Calculated properties

compound; case; theory; remark; activation barrier relative to the adsorbed reactant [eV]
the reaction SiI2N(C(CH3)(NCH3))(CH3)* → Me-amd* + SiI2* on Si-terminated IrSi(011) (axes b < a < c); Me-amd: N,N'-dimethylacetamidinate; r²SCAN+rVV10//rev-vdW-DF2; the same calculation in rev-vdW-DF2 missed its lab check; 0.65